First-principles data

compound; symmetry; case; theory; density of states within about 0.2 eV of the Fermi level [states/eV per atom]
tetragonal InMg2Rh3; P4/mmm; -; r2SCAN; 0.398
orthorhombic AgHfSc; Pnma; (001)-oriented surface, 6.0-Å-thick slab; LDA; 2.092
hexagonal CuSnZr; P63mc; (11-20)-oriented surface, 8.8-Å-thick slab; PBEsol; 0.671
HfZrNbS6; P312; sheet, 1 layer; HSE06+D3(BJ); 0.395